Compound & Space group & Method & Remark & Electronic density of states near the Fermi level (within about 0.4 eV) [states/eV per atom] & Near-E_F spin polarization [%] & Largest local spin magnetic moment μ_spin [Bohr magnetons] \\
\hline
Ru2Ca2O7 & Imma & DFT-PBEsol & doubtful & 0.496 & 7.06 & 0.977 \\